1. rhombohedral zirconium monophosphide (ZrP) (space group R3m): DFT-PBEsol D(E) averaged from about 0.2 eV below to about 0.2 eV above E_F 0.234 states/eV per atom, average v_F 3.608 10⁵ m/s, free-carrier plasma energy averaged over all directions 2.084 eV, in-plane Drude plasma frequency 2.310 eV, bare c-axis plasma frequency ω_p,c 1.536 eV, product of resistivity and electron mean free path, averaged over directions 42.80 10⁻¹⁶ Ω m²
2. SrCaS4 (space group P2/c): HSEsol m_e* 0.58 mₑ